DFT results

Compound, Symmetry, Theory, Remark, Energy of formation [eV per atom]
Sc3B5N8, P3m1, r²SCAN+D3(BJ)-ATM, -, -0.51
HgMgAs2O7, C2, MACE-MPA-0 (machine-learned potential), doubtful: it relaxed to a cell whose proportions differ from the given one's by over 8%, -1.48
HfZrWNb2N5, Imm2, PW91, doubtful: it includes the strain energy of another functional's geometry, -1.11
MgSn2O3, Cmme, DFT-LDA, -, -1.66
CaInNH2, P-6m2, PBE+D3(BJ), -, 0.10
Hf2Si4CGe5, P3m1, DFT (PBE), -, 0.32
C15 Au2Na, -, DFT-LDA, -, -0.32
ScInGaBN4, P2/m, PET-OMat-S (machine-learned potential), -, -0.51